* V₂AlC (space group P6₃/mmc, #194), Be diffusion by exchange with a vacancy, substituting for Al, as a complex with a vacant Al site: r²SCAN magnetic moment of Be at the transition state 0 μ_B, saddle-point relaxation volume -2.8 Å^3, minimum Be-V distance at the transition state 2.68 Å, minimum Be-Al distance at the transition state 2.75 Å